DFT-LDA run on Fe2CoNi in P4/mmm finished: density of states within about 0.2 eV of the Fermi level = 1.284 states/eV per atom, mean Fermi velocity = 2.237 10⁵ m/s, spin polarisation near the Fermi level = -76.21 %, largest spin moment on one atom = 2.654 μB
DFT (PBEsol) run on ordered Ga0.2Al0.8As in I-4 finished: lattice constant a = 8.990 Å, lattice constant c = 5.686 Å, density = 3.991 g/cm³, mean distance to the nearest neighbour = 2.461 Å, shortest distance between two atoms = 2.460 Å